compound	space group	system	functional	work function [eV]
Pt2ZrIn(110) surface	Fm-3m, no. 225	-	r²SCAN	4.21
Ir2BeB2(105) surface	I4/mmm, no. 139	-	PBE	5.20
RbAu5(10-10) surface	P6/mmm, no. 191	-	r²SCAN	3.01
ThV2Si2	I4/mmm	(103) surface	r²SCAN	3.66